First-principles data

rev-vdW-DF2 predicts that the reaction Rh(EtCp)(cod)* → Rh(cod)* + (EtCp)* on Rh(211) precovered with 1.1 (EtCp) per nm² (1.78 nm² cell, cod: 1,5-cyclooctadiene) (remark: this method missed its lab check on clean surfaces' barriers) has an E_TS relative to the gas-phase reactant of -2.46 eV.